{"formula": "Pb5SSe4", "sg": "No. 12", "case": "Sb substitutional on Pb (Sb_Pb) (site 1 of 3), substitution level 1/15", "xc": "PBEsol", "calculated HOMO-LUMO energy gap ΔEHL [eV]": 0.000}